Simulation summary

Q: What does HSE06 give for Na_Si in β-Si3N4 (remark: the host's gap may be too narrow)?
A: The E(0/-) - E_VBM is 0.99 eV, the E_CBM - E(0/-) is 4.77 eV, the E(-/2-) - E_VBM is 1.71 eV, the E_CBM - E(-/2-) is 4.06 eV, the E(2-/3-) - E_VBM is 2.30 eV and the E_CBM - E(2-/3-) is 3.46 eV.

Q: What does HISS give for Pt on Si's site next to Zn on Si's site in diamond cubic Si (Fd-3m) (net spin 0 μB at charge 0 and 1 μB at charge -1) (remark: this method missed its lab check)?
A: The E(0/-) - E_VBM is 1.06 eV and the E_CBM - E(0/-) is 0.36 eV.

Task: estimate the r2SCAN+rVV10 + SOC result for substitutional Pd on the S site in freestanding 2H-MoS2 monolayer (remark: such values missed their lab check).
Answer: E(0/-) - E_VBM 1.86 eV, E_CBM - E(0/-) -0.13 eV and (0/-1) transition level referenced to vacuum -4.26 eV

Q: What does HSE06 give for Fe_B in c-BN (in its lowest form at each charge) (remark: not checked against measurements)?
A: The E(0/-) - E_VBM is 3.22 eV, the rate of change with pressure of ET − EV for the (0/-1) level is 3 meV/GPa and the d(EC − ET)/dp, 0/-1 level is 0 meV/GPa.

Q: What does rev-vdW-DF2 give for N_S point defect in suspended monolayer 1T-SnS2 (remark: the same atoms are lower as another defect; such values missed their lab check)?
A: The E(2+/+) - E_VBM is -0.36 eV, the E_CBM - E(2+/+) is 1.84 eV, the (+2/+1) transition level referenced to vacuum is -7.30 eV, the E(+/0) - E_VBM is 0.19 eV, the E_CBM - E(+/0) is 1.29 eV and the (+1/0) transition level referenced to vacuum is -6.75 eV.

Task: estimate the HSE06 result for Cr_Hf in ferroelectric orthorhombic HfO2 (remark: less sure for a partly filled d or f shell; a charge may not be stable; the host's gap may be too narrow; this method missed its lab check).
Answer: E(2+/+) - E_VBM 0.22 eV and E_CBM - E(2+/+) 5.86 eV

Q: What does HISS give for V_O in B4 ZnO (net spin 1 μB at charge +1 and 0 μB at charge 0) (remark: one charge is never the lowest (negative U); this method missed its lab check)?
A: The E(+/0) - E_VBM is 2.05 eV and the E_CBM - E(+/0) is 1.41 eV.

Task: estimate the r2SCAN with HSE06 band edges result for Ru_Al in α-Al2O3 (remark: less sure for a partly filled d or f shell; the host's gap may be too narrow).
Answer: E(2+/+) - E_VBM 1.82 eV, E_CBM - E(2+/+) 6.29 eV, E(+/0) - E_VBM 2.99 eV, E_CBM - E(+/0) 5.12 eV, E(0/-) - E_VBM 4.54 eV and E_CBM - E(0/-) 3.57 eV

Q: What does DD-RSH-CAM give for Zr_Ta in Ta3N5 (Cmcm) (on the 4c site with 6 N neighbours at a mean 2.08 Å) (remark: less sure for a partly filled d or f shell; this method missed its lab check)?
A: The E(3+/-) - E_VBM is 0.86 eV and the E_CBM - E(3+/-) is 1.44 eV.

Q: What does r2SCAN with HSE06 band edges + a hydrogenic model with r2SCAN's band mass give for F_O in ZnInGaO4 (R3m) (on the 3a site with 1 Ga + 3 Zn neighbours at a mean 1.98 Å) (remark: the host's gap may be too narrow; this method missed its lab check)?
A: The E(+/0) - E_VBM is 3.00 eV and the E_CBM - E(+/0) is 0.03 eV.

Q: What does r2SCAN+rVV10 + SOC give for substitutional C on the Se site in freestanding 2H-WSe2 monolayer (remark: such values missed their lab check)?
A: The E(0/-) - E_VBM is 0.86 eV, the E_CBM - E(0/-) is 0.56 eV, the (0/-1) transition level referenced to vacuum is -4.23 eV, the E(-/2-) - E_VBM is 1.93 eV, the E_CBM - E(-/2-) is -0.52 eV and the (-1/-2) transition level referenced to vacuum is -3.16 eV.

Task: estimate the HSE06 result for substitutional Sn on the Dy site in C-type dysprosia (at the 8a Wyckoff position with 6 O nearest neighbours, average distance 2.28 Å) (remark: the host's gap may be too narrow; this method missed its lab check; 4f levels left out).
Answer: E(+/-) - E_VBM 4.13 eV and E_CBM - E(+/-) 1.34 eV

Q: What does DD-PBE0 on r2SCAN geometries give for a single interstitial Sc atom in a-Al2O3 (mean over cells' lowest sites) (remark: not checked against measurements; a learned potential made the glass; charge or spin leaves the guest in some cells)?
A: The E(3+/+) - E_VBM is 5.24 eV.

Task: estimate the r2SCAN result for Zr_Al in wurtzite AlN (P63mc) (in its lowest form at each charge) (remark: not checked against measurements).
Answer: E(+/0) - E_VBM 4.06 eV, rate of change with pressure of ET − EV for the (+1/0) level 6 meV/GPa and d(EC − ET)/dp, +1/0 level 36 meV/GPa

Task: estimate the r2SCAN with HSE06 band edges result for Pt on C's site in 4H-SiC (P63mc) (on the 2a site with 4 Si neighbours at a mean 1.89 Å) (remark: spin-orbit coupling matters here, and is left out; less sure for a partly filled d or f shell; the host's gap may be too narrow).
Answer: E(2+/+) - E_VBM 2.09 eV, E_CBM - E(2+/+) 1.05 eV, E(+/0) - E_VBM 2.38 eV and E_CBM - E(+/0) 0.76 eV

Q: What does HSE06 give for Ni_Sc in ordered Sc0.125Al0.875N (Cm) (an ordered alloy) (remark: less sure for a partly filled d or f shell; the host's gap may be too narrow; this method missed its lab check)?
A: The E(+/0) - E_VBM is 0.47 eV, the E_CBM - E(+/0) is 4.91 eV, the E(0/-) - E_VBM is 2.47 eV, the E_CBM - E(0/-) is 2.91 eV, the E(-/2-) - E_VBM is 4.93 eV and the E_CBM - E(-/2-) is 0.45 eV.

Q: What does HSE06 give for free-standing TiS3 monolayer with Nb at the Ti site (remark: the carrier is lower when delocalised; such values missed their lab check)?
A: The E(0/-) - E_VBM is 1.41 eV, the E_CBM - E(0/-) is -0.31 eV and the (0/-1) transition level referenced to vacuum is -4.36 eV.

Q: What does rev-vdW-DF2 give for Ni on Mo's site in free-standing monolayer 2H-MoSe2 (remark: such values missed their lab check)?
A: The E(-/2-) - E_VBM is 1.79 eV, the E_CBM - E(-/2-) is -0.30 eV and the (-1/-2) transition level referenced to vacuum is -3.74 eV.

Task: estimate the HSE06 result for Fe_i in B-Ta2O5 (remark: a lower state may be missing; less sure for a partly filled d or f shell; the host's gap is unsure; this method missed its lab check).
Answer: E(3+/2+) - E_VBM 2.59 eV, E_CBM - E(3+/2+) 2.17 eV, E(2+/+) - E_VBM 4.22 eV, E_CBM - E(2+/+) 0.54 eV, E(+/0) - E_VBM 4.49 eV and E_CBM - E(+/0) 0.27 eV

Task: estimate the HSEsol result for Zn on Si's site in α-quartz SiO2 (P3221) (in its lowest form at each charge) (remark: not checked against measurements).
Answer: E(0/-) - E_VBM 2.41 eV

Task: estimate the HISS result for Fe on C's site in C (Fd-3m) (net spin 0 μB at charge 0 and 1 μB at charge -1) (remark: this method missed its lab check).
Answer: E(0/-) - E_VBM 4.21 eV and E_CBM - E(0/-) 1.81 eV

Q: What does HSE06 give for Ge_Ti in anatase TiO2 (remark: the carriers may be the host's own; a charge may not be stable; the host's gap is unsure)?
A: The E(2+/0) - E_VBM is 0.78 eV and the E_CBM - E(2+/0) is 2.90 eV.

Q: What does r2SCAN give for the H_i-N_As associate in zinc-blende GaAs (in its lowest form at each charge)?
A: The E(+/0) - E_VBM is 0.71 eV, the rate of change with pressure of ET − EV for the (+1/0) level is -15 meV/GPa and the d(EC − ET)/dp, +1/0 level is 126 meV/GPa.

Task: estimate the r2SCAN with HSE06 band edges result for Ti_Hf in ordered Hf0.5Zr0.5O2 (Cmmm) (remark: less sure for a partly filled d or f shell; the host's gap may be too narrow; this method missed its lab check).
Answer: E(0/-) - E_VBM 3.82 eV and E_CBM - E(0/-) 1.48 eV